{"formula": "reaction of Ga(CH3)3 with HCl to form Ga(CH3)2Cl and CH4 in the gas phase", "xc": "PW6B95-D3(BJ)//ωB97X-D3(BJ)", "ΔH_rxn at 298 K [kJ mol⁻¹]": -157.0}
{"formula": "gas-phase reaction Al(N(CH3)2)I2 → AlHI2 + CH3NCH2", "xc": "PBE0-D3(BJ)", "remark": "not checked against measurements", "enthalpy of reaction at 298 K [kJ mol⁻¹]": 195.2, "ΔS_rxn (298 K, 1 bar) [J/(mol K)]": 173}
{"formula": "the gas-phase ligand exchange TaCl5 + SiH2Cl2 → TaHCl4 + SiHCl3", "xc": "CCSD(T)//ωB97X-D3(BJ)", "remark": "not checked against measurements", "ΔH_rxn at 298 K [kJ mol⁻¹]": 28.0}
{"formula": "the gas-phase oxidative addition Co(CO)2(NO) + CH4 → CoH(CH3)(CO)2(NO)", "xc": "r2SCAN-D4//ωB97X-D3(BJ)", "remark": "the same calculation in ωB97M-V missed its lab check on transition metals' reaction enthalpies; spin-contaminated; a species has a lower, rearranged form; the path may end in a higher isomer of the product", "ΔH_rxn at 298 K [kJ mol⁻¹]": 48.1}
{"formula": "silyl-transfer reaction WF6 + Si2Cl6 → W(SiCl3)F5 + SiCl3F in the gas phase", "xc": "r2SCAN-D4//ωB97X-D3(BJ)", "remark": "not checked against measurements", "ΔH_rxn at 298 K [kJ mol⁻¹]": 36.7}
{"formula": "vapor-phase oxidative addition (OA) step MoCl4 + CH3OH → MoH(CH3O)Cl4", "xc": "ωB97M-V//ωB97X-D3(BJ)", "remark": "this method missed its lab check on transition metals' reaction enthalpies", "ΔH_rxn at 298 K [kJ mol⁻¹]": 126.7, "ΔG_r at 1 bar and 100 °C [kJ mol⁻¹]": 189.4, "ΔG_r at 1 bar and 200 °C [kJ mol⁻¹]": 206.1, "ΔG_r at 1 bar and 300 °C [kJ mol⁻¹]": 222.6, "ΔG_r at 1 bar and 400 °C [kJ mol⁻¹]": 238.9}
{"formula": "gas-phase reaction Pt(MeCp)Me3 + SiH4 → Pt(MeCp)HMe2 + SiH3Me", "xc": "ωB97M(2)//PBE0-D3(BJ)", "remark": "not checked against measurements", "enthalpy of reaction at 298 K [kJ mol⁻¹]": -49.5}
{"formula": "the gas-phase reaction Al(N(CH3)2)3 → Al(N(CH3)2) + CH3N(CH3)N(CH3)CH3", "xc": "r2SCAN-D4//PBE0-D3(BJ)", "remark": "not checked against measurements", "enthalpy of reaction at 298 K [kJ mol⁻¹]": 368.6}
{"formula": "gas-phase reaction Al(C2H5)2Cp → AlH(C2H5)Cp + C2H4", "xc": "PBE0-D3(BJ)", "remark": "the same calculation in ωB97M-V missed its lab check", "enthalpy of reaction at 298 K [kJ mol⁻¹]": 131.2, "ΔS_rxn (298 K, 1 bar) [J/(mol K)]": 153}
{"formula": "gas-phase reaction CH3NNH → CH3NN + H", "xc": "rev-vdW-DF2//PBE0-D3(BJ)", "remark": "not checked against measurements", "enthalpy of reaction at 298 K [kJ mol⁻¹]": 271.0}
{"formula": "gas-phase reaction ZnMe2 + H2S → ZnMe(SH) + CH4", "xc": "PBE0-D3(BJ)", "remark": "not checked against measurements", "enthalpy of reaction at 298 K [kJ mol⁻¹]": -113.1, "ΔS_rxn at 298 K and 1 bar [J/(mol K)]": 2}
{"formula": "silyl-transfer reaction Al(CH3)2Cl + SiH2Cl2 → Al(SiHCl2)(CH3)Cl + CH4 in the gas phase", "xc": "r2SCAN-D4//ωB97X-D3(BJ)", "remark": "not checked against measurements", "ΔH_rxn at 298 K [kJ mol⁻¹]": -0.5}
{"formula": "gas-phase reaction between Ga(C2H5)3 and atomic H yielding Ga(C2H4)(C2H5)2 and H2 by abstraction", "xc": "r2SCAN-D4//ωB97X-D3(BJ)", "ΔH_rxn at 298 K [kJ mol⁻¹]": -74.7}
{"formula": "vapor-phase ligand metathesis of MoO2I2 with Zn(C2H5)2 giving MoO2(C2H5)I and Zn(C2H5)I", "xc": "PBE0-D3(BJ)//ωB97X-D3(BJ)", "remark": "not checked against measurements", "ΔH_rxn at 298 K [kJ mol⁻¹]": -66.9}
{"formula": "the gas-phase reaction TiCp2Cl2 + H2 → TiCp2HCl + HCl", "xc": "PBE0-D3(BJ)", "remark": "not checked against measurements", "enthalpy of reaction at 298 K [kJ mol⁻¹]": 101.3, "ΔS_rxn at 298 K and 1 bar [J/(mol K)]": 35}
{"formula": "gas-phase oxidative insertion of Rh(acac) into CH3OH to give RhH(CH3O)(acac)", "case": "acac: acetylacetonate", "xc": "r2SCAN-D4//ωB97X-D3(BJ)", "remark": "the same calculation in ωB97M-V missed its lab check on transition metals' reaction enthalpies; a ground state's spin is unsure", "ΔH_rxn at 298 K [kJ mol⁻¹]": -159.0}
{"formula": "the gas-phase reaction HfCl3(NiPr2) → HfHCl3 + iPrN=CMe2", "xc": "r2SCAN-D4//PBE0-D3(BJ)", "remark": "not checked against measurements", "enthalpy of reaction at 298 K [kJ mol⁻¹]": 212.8}
{"formula": "gas-phase reaction Mo(CO)5 + Si(OH)(CH3)(OSiH3)2 → MoH(OSi(CH3)(OSiH3)2)(CO)5", "case": "second reactant: a molecular model of a silanol beside a methyl; surface modeled: a low-k organosilicate", "xc": "r2SCAN-D4//ωB97X-D3(BJ)", "remark": "not checked against measurements; the product's new H bridges the metal and a ligand's carbon", "ΔH_rxn at 298 K [kJ mol⁻¹]": 12.6}
{"formula": "gas-phase reaction SiH3N(CH3)2 → HN(CH3)2 + SiH2", "xc": "PBE0-D3(BJ)", "remark": "not checked against measurements", "enthalpy of reaction at 298 K [kJ mol⁻¹]": 280.6, "ΔS_rxn (298 K, 1 bar) [J/(mol K)]": 152}
{"formula": "gas-phase reaction Zr(MeCp)2Me(OMe) → Zr(MeCp)2HMe + HCHO", "xc": "ωB97M-V//PBE0-D3(BJ)", "remark": "not checked against measurements", "enthalpy of reaction at 298 K [kJ mol⁻¹]": 234.0, "Gibbs free energy of reaction at 298 K and 1 bar [kJ mol⁻¹]": 187, "Gibbs free energy of reaction at 500 K and 1 bar [kJ mol⁻¹]": 153, "Gibbs free energy of reaction at 700 K and 1 bar [kJ mol⁻¹]": 120}
{"formula": "gas-phase reaction Pt(CH3)2(cod) → Pt(cod) + C2H6", "case": "cod: 1,5-cyclooctadiene", "xc": "PBE0-D3(BJ)", "remark": "not checked against measurements", "enthalpy of reaction at 298 K [kJ mol⁻¹]": 180.0, "ΔS_rxn (298 K, 1 bar) [J/(mol K)]": 164}
{"formula": "gas-phase reaction HfCp2Cl2 → HfCpCl2 + Cp", "xc": "RPBE//PBE0-D3(BJ)", "remark": "not checked against measurements", "enthalpy of reaction at 298 K [kJ mol⁻¹]": 288.6}
{"formula": "the gas-phase protolysis ScBr3 + CH3OH → Sc(CH3O)Br2 + HBr", "xc": "CCSD(T)//ωB97X-D3(BJ)", "remark": "the same calculation in ωB97M-V missed its lab check on transition metals' reaction enthalpies", "ΔH_rxn at 298 K [kJ mol⁻¹]": 7.5}
{"formula": "the gas-phase reaction CH2CHCHO → CH2CH + HCO", "xc": "CCSD(T)//PBE0-D3(BJ)", "remark": "not checked against measurements", "enthalpy of reaction at 298 K [kJ mol⁻¹]": 400.4}